Calculated properties

midpoint geometry between the AbA-BcB and AbA-CaC stacking orders of R-type bilayer MoS2, under a vertical pressure of 4 GPa, sites lettered from the bottom, anions in capitals | LDA (remark: not checked against measurements) | H − H(AbA BcB) 46.56 meV per unit cell | interlayer gap Δz between the interfacial atomic planes 2.713 angstrom
parallel bilayer of H-MoTe2 in AbA AbA stacking, under a vertical pressure of 8 GPa, sites lettered from the bottom, anions in capitals | r2SCAN+rVV10 (remark: not checked against measurements) | H − H(AbA BcB) 443.18 meV per unit cell | interlayer gap Δz between the interfacial atomic planes 3.588 angstrom
stack of two identically oriented 1H-WSe2 monolayers with no lateral offset, under a vertical pressure of 1 GPa, sites lettered from the bottom, anions in capitals | optB86b-vdW (remark: not checked against measurements; sensitive to the choice of valence shells) | H − H(AbA BcB) 105.88 meV per unit cell | interlayer gap Δz between the interfacial atomic planes 3.656 angstrom